HISS + transition-state theory with r2SCAN prefactors run on F interstitial in amorphous In-Zn-O (In:Zn = 1:3), mean across sites (remark: a learned potential made the glass; not checked against measurements; a lower hop is often missed; one hop doesn't show how mobile it is) finished: log10(rate/s⁻¹) of the lowest-barrier F hop to a new site, q = -1, T = 100 °C = 1.8, log10(rate/s⁻¹) of the lowest-barrier F hop to a new site, q = -1, T = 250 °C = 5.0, log10(rate/s⁻¹) of the lowest-barrier F hop to a new site, q = -1, T = 400 °C = 6.7
HSE06 + transition-state theory with r2SCAN prefactors run on H interstitial in amorphous In-Sn-Zn-O (In:Sn:Zn = 1:1:1), mean across sites (remark: a learned potential made the glass; not checked against measurements; only 5 of 18 sites gave a value; a larger cell would probably lower r2SCAN's barrier at some sites) finished: log10 of the hop rate (s⁻¹) for the lowest-barrier jump of metal-bound H to form a hydroxyl, charge state -1, 100 °C = 5.4, log10 of the hop rate (s⁻¹) for the lowest-barrier jump of metal-bound H to form a hydroxyl, charge state -1, 250 °C = 7.5, log10 of the hop rate (s⁻¹) for the lowest-barrier jump of metal-bound H to form a hydroxyl, charge state -1, 400 °C = 8.8
r2SCAN + transition-state theory run on O vacancy holding one H in amorphous In-La oxide (In:La = 5:1), mean across sites (remark: a learned potential made the glass; not checked against measurements; in r2SCAN it would probably ionise first at some sites) finished: log10 of the hop rate (s⁻¹) for the lowest-barrier jump of metal-bound H to form a hydroxyl, charge state +1, 100 °C = -2.5, log10 of the hop rate (s⁻¹) for the lowest-barrier jump of metal-bound H to form a hydroxyl, charge state +1, 250 °C = 1.9, log10 of the hop rate (s⁻¹) for the lowest-barrier jump of metal-bound H to form a hydroxyl, charge state +1, 400 °C = 4.4
HSE06 + transition-state theory with r2SCAN prefactors run on H interstitial in amorphous In-W-Zn-O (In:W:Zn = 3:1:2), mean across sites (remark: a learned potential made the glass; not checked against measurements) finished: order of magnitude (log10) of the per-second rate at which the proton moves to another O by its lowest-barrier hop at 100 °C, charge state +1 = 4.2, order of magnitude (log10) of the per-second rate at which the proton moves to another O by its lowest-barrier hop at 250 °C, charge state +1 = 6.7, order of magnitude (log10) of the per-second rate at which the proton moves to another O by its lowest-barrier hop at 400 °C, charge state +1 = 8.1
HISS + transition-state theory with r2SCAN prefactors run on H interstitial in amorphous In-Ga-O (In:Ga = 1:2), mean across sites (remark: a learned potential made the glass; not checked against measurements; in r2SCAN it would probably ionise first at some sites; a larger cell would probably lower r2SCAN's barrier at some sites) finished: log10 of the hop rate (s⁻¹) for the lowest-barrier jump of metal-bound H to form a hydroxyl, charge state -1, 250 °C = 0.2
HISS + transition-state theory with r2SCAN prefactors run on F interstitial in amorphous In-Ga-Zn-O (In:Ga:Zn = 3:2:1), mean across sites (remark: a learned potential made the glass; not checked against measurements; a lower hop is often missed; one hop doesn't show how mobile it is) finished: log10(rate/s⁻¹) of the lowest-barrier F hop to a new site, q = -1, T = 100 °C = -1.0, log10(rate/s⁻¹) of the lowest-barrier F hop to a new site, q = -1, T = 250 °C = 3.0, log10(rate/s⁻¹) of the lowest-barrier F hop to a new site, q = -1, T = 400 °C = 5.3
HSE06 + transition-state theory with r2SCAN prefactors run on O vacancy occupied by a single H atom in amorphous In-Al-Zn-O (In:Al:Zn = 3:1:2), mean across sites (remark: a learned potential made the glass; not checked against measurements; in r2SCAN it would probably ionise first at some sites) finished: log10 of the hop rate (s⁻¹) for the lowest-barrier jump of metal-bound H to form a hydroxyl, charge state +1, 100 °C = 0.8, log10 of the hop rate (s⁻¹) for the lowest-barrier jump of metal-bound H to form a hydroxyl, charge state +1, 250 °C = 4.2, log10 of the hop rate (s⁻¹) for the lowest-barrier jump of metal-bound H to form a hydroxyl, charge state +1, 400 °C = 6.2
DD-PBE0 + transition-state theory with r2SCAN prefactors run on interstitial H in a-InGaZnO4 cooled at a rate of 3 K ps⁻¹, mean across sites (remark: a learned potential made the glass; not checked against measurements; leaves out hops that are too fast for the theory, which lowers the mean) finished: order of magnitude (log10) of the per-second rate at which the proton moves to another O by its lowest-barrier hop at 400 °C, charge state +1 = 8.2